A hydrogen–hydrogen defect pair (Hᵢ–Hᵢ) in polar orthorhombic HfO₂ in Pca2₁ (charge +1, spin 1/2, about C1 symmetry, nucleus: O with 4 Hf at 2.12 to 2.21 Å, 2.55 Å from the atom with the most spin) was studied in DD-PBE0 on HSE06 geometries (remark: this charge is never the stable one; the electron may be partly the host's own), where its ¹⁷O A_iso equals -14.9 MHz, its oxygen-17 anisotropic hyperfine constant b, defined by A∥ = a + 2b equals -4.16 MHz, its ¹⁷O NQCC equals -1.38 MHz and its net unpaired spin inside the atomic Voronoi polyhedron equals 0.039 electrons.
the aqueous cleavage of the Ge-Ge bond of GeH2(GeH3)-GeH3 (a cluster model of germanium) by HF with HCl (3 further explicit waters, etchant at 1 mol/L, its parts already together, direct path with no adduct) was studied in ωB97M-V/C-PCM//B3LYP-D4 (remark: this method missed its lab check; ωB97M-V's barriers for Ge and SiGe are far above those from measured etch rates), where its free energy of activation ΔG_act (25 °C, max. rise from reactants or any prior minimum) equals 173.8 kJ mol⁻¹ and its base-10 logarithm of the per-bond Eyring rate in s⁻¹ at 25 °C and a pre-associated etchant concentration of 1 mol L⁻¹ equals -17.7.
Within LAK + defect scattering theory, off-center H on the Ta site in Ta in Im3̄m is found to have a residual resistivity per atomic percent in the dilute limit of 6.84 μΩ cm per at.%.
The reaction Ru(tmm)(CO)3 → Ru(tmm)(CO)2* + CO (Ru(tmm)(CO)3 = tricarbonyl(trimethylenemethane)ruthenium) at a full inhibitor layer of HCOOH (bound by HCOOH + OH* → CHO2* + H2O; 1.4 per nm²) on SiOCH model surface of methylated a-SiO₂ (2.8 Si-CH₃/nm², 1.4 OH/nm²) (1.45 nm² cell, gas at 10 Pa) was studied in transition-state theory on HSE06-D3(BJ)//r2SCAN+rVV10 (remark: not checked against measurements; an unconfirmed saddle; one patch of a glass that a learned potential made; the slab may have a lower form; with estimated vibrations), where its log₁₀ of the net reaction rate per surface site (s⁻¹) at 150 °C, side reactions ignored equals -15.9, its log₁₀ of the net reaction rate per surface site (s⁻¹) at 250 °C, side reactions ignored equals -13.0 and its log₁₀ of the net reaction rate per surface site (s⁻¹) at 350 °C, side reactions ignored equals -10.9.
Within transition-state theory on rev-vdW-DF2//r2SCAN+rVV10, HfI4 adsorbed on a full inhibitor layer of acetic acid (bound by AcOH → C2H3O2* + ½ H2; 7.4 per nm²) on bare tungsten(110) (1.48 nm² cell, gas at 10 Pa) (remark: not checked against measurements; with estimated vibrations) is found to have a log10 of the equilibrium fractional coverage of the molecular (non-dissociated) precursor state at 250 °C, ignoring its reactions of -10.7.
Within HSE06 on r2SCAN+rVV10 geometries, wurtzite AlN:In with 8.33% cation substitution and In columns running along the c axis (stress-free, Al44In4N48 cell, uniform polarization reversal through the layered hexagonal structure) is found to have a calculated E_gap (at the transition state) of 4.0 eV.
AlCl3 adsorbed on AlN(0001), with three F for every four top Al atoms (coverage 1.00 per nm², intact) was studied in RPBE-D3//r2SCAN+rVV10 (remark: not checked against measurements; partly dissociated, with a bond stretched by over 18%; the slab has an unscreened polarization field; counts from the monomer, though the vapour can be largely dimers; at best metastable, as a reacted form is lower in r2SCAN+rVV10; a bond of the surface opens), where its Ead (negative values indicate attraction to the surface) equals -3.12 eV.
Within PBE0-D3(BJ)//ωB97X-D3(BJ), gaseous ZrCl3Br (name: bromotrichlorozirconium) (remark: not checked against measurements) is found to have an adiabatic ionization energy (AIE) of 10.64 eV, a vertical electron affinity of 1.15 eV, an adiabatic EA of 1.64 eV and a vertical photodetachment energy of the anion of 2.22 eV.
Within LC-ωPBE-D3(BJ)/SMD//B3LYP-D4, the aqueous reaction NH2OH + Si(OH)2(OSiH3)2 → Si(OH)2(ONH2)(OSiH3) + SiH3(OH) (undissociated molecules at 1 mol/L in pure water, no explicit solvent) (remark: checked against only a few measurements) is found to have a reaction free energy at 25 °C of 23.4 kJ mol⁻¹.
A surface In atom (bonded to 3 O; 0.9 Å below the adsorbate-free surface's top heavy atom) beside reacted AlMe2Cl (split into CH3AlCl (on O) and CH3 (on O)) on bare amorphous InGaZnO4 (coverage 0.86 per nm²) was studied in PBEsol ΔSCF on r2SCAN+rVV10 geometries (remark: its lab check passed, but had no case like this; one small patch, and a learned potential made the glass; its calibration, in a metal, may not carry over; other products may be lower), where its In 3d5/2 BE (vs. E_vac of the adsorbate-free surface, one-point calibration to experiment) equals 450.80 eV.
Within rev-vdW-DF2, gaseous Zr(C16H22Si)Cl2 (C16H22Si has SMILES CC(C)(C)c1c[cH-]c([Si](C)(C)c2ccc[cH-]2)c1) (from the crystal with space group P21/c, 4 formula units per primitive cell, an ordered model of a disordered crystal) is found to have a permanent dipole moment of 4.47 D, an average zirconium–chlorine bond length of 2.425 Å and an average zirconium–carbon bond length of 2.540 Å.
Within RPBE, Ir in Fm3̄m (in tension along [110], other stresses relaxed) is found to have a σ_true at 1% tensile strain of 5.14 GPa, a σ_true at 2.5% tensile strain of 11.8 GPa, a σ_true at 5% tensile strain of 20.3 GPa and a σ_true at 7.5% tensile strain of 25.4 GPa.
Within transition-state theory on rev-vdW-DF2//r2SCAN+rVV10, the reaction Ru(tmm)(CO)3 → Ru(tmm)(CO)2* + CO* (Ru(tmm)(CO)3 = tricarbonyl(trimethylenemethane)ruthenium) at a full inhibitor layer of acetylacetone (enol) (bound by Hacac → C5H7O2* + ½ H2; 2.5 per nm²), less one molecule per cell, on bare ruthenium(0001) (1.57 nm² cell, gas at 10 Pa) (remark: not checked against measurements; from a constrained structure, not a true saddle; the top may be a constrained point on the way into the layer; with estimated vibrations) is found to have a log₁₀ of the net reaction rate per surface site (s⁻¹) at 150 °C, side reactions ignored of -3.6, a log₁₀ of the net reaction rate per surface site (s⁻¹) at 250 °C, side reactions ignored of -3.1 and a log₁₀ of the net reaction rate per surface site (s⁻¹) at 350 °C, side reactions ignored of -2.7.
K migration by the interstitial mechanism in bixbyite In2O3 in Ia-3 (path: the lowest for long-range travel, charge +1) was studied in DFT-r2SCAN (remark: not checked against measurements), where its migration energy barrier equals 1.85 eV.
the isolated neutral Mn–Fe diatomic system (lowest electronic state found, relative to the separate atoms) was studied in scalar-relativistic ωB97M-V (remark: not checked against measurements), where its E_int at R = 1.1 Å equals 32.23 eV, its E_int at R = 1.2 Å equals 18.81 eV, its E_int at R = 1.3 Å equals 11.43 eV, its E_int at R = 1.4 Å equals 7.747 eV, its E_int at R = 1.5 Å equals 5.907 eV and its E_int at R = 1.6 Å equals 4.477 eV.
the second transition state in the aqueous cleavage of the Ge-O bond of GeF3-OSiH3 (a cluster model of SiGe's oxide) by OH⁻ (3 further explicit waters, etchant at 1 mol/L, associative path; at this point: Ge-O forms) was studied in ωB97M-V/SMD//B3LYP-D4, where its WBI of the Ge–O bond to the leaving group equals 0.70, its IAO partial charge of the central Ge equals 1.83 e, its leaving O atom charge (IAO) equals -0.98 e and its Ge-O Wiberg bond order (forming bond) equals 0.06.
Within LAK on r2SCAN geometries, an O atom (bonded to 2 In, 1 Ga and 1 Zn; 3.69 Å from the defect) at interstitial H (charge +1; as a hydroxyl; nearest metals Zn at 2.4 Å, In at 2.7 Å, Ga at 2.8 Å, In at 2.8 Å and Zn at 3.0 Å) in amorphous mixed oxide of indium, gallium and zinc in the atomic proportions 5:1:3 (remark: such values missed their lab check; a learned potential made the glass) is found to have a ¹⁷O quadrupolar coupling constant C_Q of -1.17 MHz.
Within PBEsol on r2SCAN geometries, shear displacement of 1/2[11̄0] across the (111) slip plane in BAs in F4̄3m (in the shuffle set, under 3% compressive strain along the plane's normal, counting the work against that constant stress) (remark: not checked against measurements) is found to have a γus (normal relaxation only) of 3129 mJ/m².
the aqueous conversion of [Ta(C2H6O7P2)(OH)3(H2O)] (octahedral, singlet, ligand bound by 2 phosphoryl O, protonated at alcohol O and phosphoryl O ×2) to [Ta(C2H6O7P2)(OH)3(H2O)2] (octahedral, singlet, ligand bound by 1 phosphoryl O, protonated at alcohol O and phosphoryl O ×2) (balanced by liquid water; ligand, in any protonation state: 1-hydroxyethane-1,1-diphosphonate) was studied in PBE0-D3(BJ)/SMD//B3LYP-D4 with no outer waters (remark: not checked against measurements), where its standard-state Gibbs free energy change (25 °C) equals 20.5 kJ mol⁻¹.
the reaction Ni(dmap)2* → Ni(CH3N(CH3)CH2C(CH3)O)(dmap)* + H* on Al/Ni-terminated NiAl(110) (dmap: 1-dimethylamino-2-propoxide) was studied in r2SCAN+rVV10//rev-vdW-DF2 (remark: this method puts whole depositions too far uphill), where its surface reaction energy ΔE, each adsorbate in its own cell equals -0.41 eV.
a 5-atom Au cluster on bare TiN(100) (lowest form found, unreacted with the surface) was studied in RPBE (remark: the same calculation in r2SCAN+rVV10 missed its lab check; a larger cell may hold a lower, longer shape), where its per-atom dissociation energy of the supported cluster into isolated adatoms equals 0.09 eV, its binding energy of one atom to the rest of the adsorbed cluster, relative to an isolated adatom (positive if bound) equals 0.11 eV, its energy per atom relative to the bulk metal equals 0.30 eV, its mean adsorption energy per atom relative to free atoms (positive = exothermic) equals 2.16 eV and its binding energy relative to separate adsorbed clusters of 3 and 2 atoms (positive if bound) equals 0.76 eV.
Ge on Al's site in α-Al2O3 in R-3c (charge -1, no free-carrier scattering, 1e20 defects/cm³) was studied in r2SCAN + T-matrix and Boltzmann transport (remark: this method missed its lab check on dopants that give free carriers; the defect's scattering is probably a little low), where its avg. phonon-defect relaxation rate 1/τ_def (f = 2 THz) equals 0.99 ns⁻¹, its avg. phonon-defect relaxation rate 1/τ_def (f = 3 THz) equals 9.1 ns⁻¹, its avg. phonon-defect relaxation rate 1/τ_def (f = 4 THz) equals 180 ns⁻¹, its avg. phonon-defect relaxation rate 1/τ_def (f = 6 THz) equals 130 ns⁻¹, its avg. phonon-defect relaxation rate 1/τ_def (f = 8 THz) equals 150 ns⁻¹ and its avg. phonon-defect relaxation rate 1/τ_def (f = 12 THz) equals 190 ns⁻¹.
Within DFT-r2SCAN, a sulfur–nitrogen defect pair (S_Si–Nᵢ) in c-Si (charge +1, Cs symmetry, local vibrational mode: the highest of 3) is found to have a fractional contribution of the defect's nitrogen atom to the kinetic energy of the mode of 0.81, a mode KE fraction on one Si (1.71 Å from defect N) of 0.08, a mode KE fraction on one Si (1.73 Å from defect N) of 0.06, a mode KE fraction on one Si (1.76 Å from defect N) of 0.04 and a displacement angle θ relative to ⟨111⟩ (defect N) of 10 degrees.
Mg in place of Ti paired with a vacancy of O at the 180° domain wall on (100) in tetragonal BaTiO3 (with a and b clamped to SrTiO3, charge 0, defect at (0.5, 0.5, 0.5) and (0.5, 0.5, 0) of the non-polar parent's cell, one defect per 65 Å² of wall, wall moving held flat) was studied in r2SCAN on r2SCAN+rVV10 geometries (remark: not checked against measurements; the defect partly reverses its neighbours), where its energy barrier for the domain wall to step through the defect in the easier direction equals 0.125 eV, its migration barrier for the domain-wall step through the defect, harder direction equals 0.134 eV, its ΔE_barrier for the DW to pass the defect, overall, easier direction equals 0.340 eV and its overall energy barrier for the domain wall to pass the defect, harder direction equals 0.372 eV.
A surface Mg atom (bonded to 5 O; 2.2 Å below the adsorbate-free surface's top heavy atom) beside reacted SiMe3Cl (split into C3H9Si (on O) and Cl (on Mg)) on bare MgO(100) (coverage 0.71 per nm²) was studied in r2SCAN on r2SCAN+rVV10 geometries (remark: other products may be lower), where its Bader atomic charge q(Mg) in the electronic ground state equals 1.66 e and its Q_Bader of Mg (final state, incl. core-hole charge) equals 2.26 e.
Within PBE0-D3(BJ), the gas-phase reaction BH2(iBu) → BH + isobutane (remark: not checked against measurements) is found to have a HTS − H_reactants at 298 K, single step of 383.9 kJ mol⁻¹ and an entropy of activation at 298 K and 1 bar (one step) of 1 J/(mol K).
An O atom (of a hydroxyl; neighbours Zn at 2.02 Å (which has 4 O), Zn at 2.08 Å (4 O), Zn at 2.15 Å (4 O); H at 0.973 Å; 0.97 Å from the defect) at interstitial H (charge -1; as a hydroxyl; nearest metals Zn at 2.4 Å, Zn at 2.4 Å, Zn at 2.4 Å, Ga at 2.9 Å and Zn at 2.9 Å) in amorphous Ga-Zn mixed oxide with a molar Ga-to-Zn ratio of 1:5 was studied in r2SCAN ΔSCF (remark: a learned potential made the glass; metals trap two of the electrons, and in HSE06 such forms are almost never as stable as charge +1; without the cell's charged background, about 0.2 eV higher per unit of positive charge), where its O 1s core-level binding energy shift relative to the O average in the defect-free film equals 1.95 eV.
Within PBE0-D3(BJ)//ωB97X-D3(BJ), gaseous GeOCl2 (name: dichlorooxogermanium) is found to have a vertical ionization potential of 10.74 eV.
silicon ad-atom on a free-standing single sheet of hexagonal BN was studied in DFT-HSE06 (remark: such values missed their lab check), where its transition level ε(2+/1+) measured from the VBM equals -1.08 eV, its Fermi-level position of the +2/+1 charge-state transition, with the vacuum level as zero equals -7.65 eV, its transition level ε(1+/0) measured from the VBM equals 1.30 eV, its Fermi-level position of the +1/0 charge-state transition, with the vacuum level as zero equals -5.27 eV, its transition level ε(0/1-) measured from the VBM equals 4.78 eV and its Fermi-level position of the 0/-1 charge-state transition, with the vacuum level as zero equals -1.78 eV.
P on Mo's site in 2H-MoTe2 in P63/mmc was studied in DD-RSH-CAM (remark: this method missed its lab check), where its transition level ε(1+/0) measured from the VBM equals 0.18 eV, its transition level ε(1+/0) measured down from the CBM equals 0.96 eV, its transition level ε(0/1-) measured from the VBM equals 0.63 eV and its transition level ε(0/1-) measured down from the CBM equals 0.51 eV.
bilayer HfS₂ (parallel, AbC BcA stacking) (sites lettered from the bottom, anions in capitals) was studied in rev-vdW-DF2 (remark: not checked against measurements; sensitive to the choice of valence shells), where its bilayer energy minus that of the AbC AbC stacking sequence equals 26.16 meV per unit cell and its d_int (distance between the layers' facing atomic planes) equals 3.094 Å.
Within B2GP-PLYP-D3(BJ)//ωB97X-D3(BJ), the gas-phase dissociative electron attachment e⁻ + CH2=CHCN → C2H3 + CN⁻ (parent molecule: acrylonitrile) (remark: not checked against measurements) is found to have a 0 K thermochemical threshold energy of 1.83 eV.